| compound | space group | system | functional | remark | result |
|---|---|---|---|---|---|
| bare Cu(111) | - | reaction B2H6 → H* + B2H5* (dissociative adsorption), 0.88 nm² cell | r2SCAN+rVV10 | not checked against measurements | ΔE_ads before reaction (negative if bound) -0.27 eV; reaction energy with the separated reactants as the zero of energy, to the product -0.59 eV; E(product, best site found) − E(separated reactants) -0.64 eV |
| Si dangling bond back-bonded to three Si atoms near the interface of a Si(001)/SiO2/HfO2 stack | - | 0.6 Å into the Si from interface 4, the lower (001) face of Si against SiO2, total charge 0, reaction: Si• + NH3 → Si-NH2 + H | r2SCAN + transition-state theory with a kT/h prefactor | one path at one site in one model; the released atom ends up bonded, not free; the bonds that change differ from those named; not checked against measurements | decadic logarithm of the forward rate constant in 1/s, corrected for zero-point energy, at 125 °C -1.0; decadic logarithm of the forward rate constant in 1/s, corrected for zero-point energy, at 400 °C 4.9 |
| the aqueous cleavage of the Ti-N bond of Ti(NH2)3-NHTi(NH2)3 (a cluster model of a nitrogen-rich nitride of Ti) by H3PO4 | - | 3 further explicit waters, etchant at 1 mol/L, a path on which the metal first binds the new group | r2SCAN-D4/SMD//B3LYP-D4 | this method missed its lab check; no saddle was found, so a constrained structure stands in for it; includes the metal's uptake of water; the metal may hold too few waters; forms with a further bridge, which can be much lower, were left out | G_rel(TS2) at 25 °C (Ti–N bond rupture, isolated reactants = 0) -398.9 kJ mol⁻¹ |
| H2S adsorption on OH- and H-covered Si(100)-2×1, one OH and one H per dimer, all OH on the same side of the row | - | coverage 0.85 per nm², intact | r2SCAN+rVV10 | - | total Bader charge summed over the adsorbate atoms, net of nuclear charge 0.03 e; adsorption-induced vacuum level shift 0.26 eV |
| Cl_O in amorphous In-Ga-Zn-O (In:Ga:Zn = 4:2:3) | - | at an O site originally bonded to In at 2.10 Å, In at 2.11 Å, In at 2.18 Å | r2SCAN meta-GGA | a learned potential made the glass; not checked against measurements; one site in one model; may include the glass's own relaxation; in a larger cell the conduction band may take its electrons; includes a lasting rearrangement of the glass | E_c − ε(+/−) -1.43 eV |
| gas-phase dissociation SiCl3(NHMe) → SiCl2(NHMe) + Cl | - | - | B2GP-PLYP-D3(BJ)//ωB97X-D3(BJ) | not checked against measurements | bond dissociation energy at 0 K 4.69 eV |
| acid ionization [SbCl2(OH)(H2O)](aq) ⇌ H⁺(aq) + [SbCl2(OH)2]⁻(aq) | - | - | r2SCAN-D4/SMD//B3LYP-D4 with no outer waters and a literature proton hydration energy | the same calculation in ωB97M-V/SMD missed its lab check; the method's mean absolute error on like measurements is 4.0 log units | pK_a at 25 °C 1.6 |
| α-cristobalite SiO2(101) surface with 4.9 single silanol groups per nm² | - | C atom (in C8H21HfO4; bonded to 3 H and C; C-C 1.52 Å; one of 2 alike) of reacted Hf(OEt)4 (turned into C8H21HfO4 (with H from the slab, on O)), coverage 0.61 per nm² | r2SCAN ΔSCF on r2SCAN+rVV10 geometries | not checked against measurements; other products may be lower | core-level C 1s binding-energy shift (relative to C bonded to 3 H and C in gaseous Hf(OEt)4) -0.62 eV; initial-state part of the C 1s shift (relative to C bonded to 3 H and C in gaseous Hf(OEt)4) 0.11 eV; final-state (screening) part of the C 1s shift (relative to C bonded to 3 H and C in gaseous Hf(OEt)4) -0.73 eV |
| SiMe3(NHSiMe3) adsorbed on bare RuAl(110) | - | coverage 1.00 per nm², intact | rev-vdW-DF2 | at best metastable, as a reacted form is lower in r2SCAN+rVV10 | shortest bond length between an H atom of the adsorbate and an Ru atom of the surface 2.04 Å |
| gas-phase reaction SiH3OCH(CH2N(CH3)2)(CH3) → CH3N(CH3)CH2C(CH3)O + SiH4 | - | - | ωB97M-V//PBE0-D3(BJ) in PySCF | not checked against measurements | 298 K enthalpy of reaction 148.0 kJ mol⁻¹ |
| free pair of neutral argon and osmium atoms | - | lowest electronic state found, spin-unrestricted | scalar-relativistic PBE0 | unlike r2SCAN's | number of unpaired electrons (n_α − n_β) at r = 2 Å 2 |
| WOF2 adsorbed on W(110) | - | - | RPBE//rev-vdW-DF2 | the same calculation in rev-vdW-DF2 missed its lab check | E_ads (negative if bound) -3.61 eV; formation energy ΔE_f with respect to solid tungsten and gaseous HF, H2O and H2 -2.47 eV |
| Al0.67Sc0.33N:Ca,O (layered hexagonal, planarity enforced, Ca = 4.17% of cations, O = 4.17% of anions) | - | stress-free, one quasi-random Al30Sc16Ca2N46O2 cell | HSE06 on r2SCAN+rVV10 geometries | not checked against measurements | valence band offset relative to the wurtzite phase (anion-aligned) 0.93 eV; CBO with respect to the wurtzite phase (anion-aligned, positive if higher than in wurtzite) -0.43 eV |
| amorphous Al2O3 with 7.2 F per nm² | - | F atom (bonded to B) of intact adsorbed BF3, coverage 0.90 per nm² | r2SCAN ΔSCF on r2SCAN+rVV10 geometries | its lab check passed, but had no case like this; one small patch, and a learned potential made the glass; the surface is metastable, as it has a lower form; a bond of the surface opens | E_B(F 1s) (adsorbate-free surface E_vac = 0, calibrated to one experimental line) 692.71 eV |
| substitutional F at the O site in amorphous InGaZnO4 | - | at an O site originally bonded to Ga at 1.92 Å, Zn at 2.00 Å, Ga at 2.11 Å, In at 2.25 Å, Fermi level at the conduction band minimum, against ½F2 and ½O2 | HISS | a learned potential made the glass; not checked against measurements; one site in one model | formation energy at charge +1 -0.53 eV; formation energy at charge -1 0.40 eV |
| CdS | P63mc | I3 (T2) stacking fault on (0001), repeated every 54 Å | r2SCAN meta-GGA | not checked against measurements | calculated decrease in band gap 0.022 eV; valence band maximum relative to that of the perfect crystal 0.007 eV; E_CBM − E_CBM(perfect crystal) -0.015 eV |